First-principles data

C4H4O2 in P21, (001) in-plane biaxial strain of +1% by GW (G₀W₀@PBEsol) => calculated band gap 6.84 eV
chalcopyrite copper aluminum disulfide in I-42d, under biaxial strain of +1% in the (001) plane, other dimensions fixed by GGA-PBEsol => hole mass (harmonic mean over directions) 0.656 m_e, energy relative to the unstrained cell 1.946 meV/atom, mean in-plane stress, positive in tension 1.848 GPa; vs measured: unstrained CuAlS2 (I-42d): hole mass = 1.1 m_e (single crystal, heavy holes, topmost valence band V1, from exciton translation mass 1.0-1.3, exciton reflectivity analysis)
MoPd8 in I4/mmm, under biaxial strain of +1.5% in the (001) plane, other dimensions fixed by r2SCAN-L (remark: doubtful: the average over energy may be far from the value at the Fermi level itself, and can even change the other way) => density of states within about 0.2 eV of the Fermi level 0.897 states/eV per atom
RuNiPt5Al in Pmm2 by r²SCAN => reflectance at 589 nm 65.76 %, refractive index at 589 nm 2.815, extinction coefficient at 589 nm 4.282, refractive index at 193 nm 1.526, extinction coefficient at 193 nm 1.552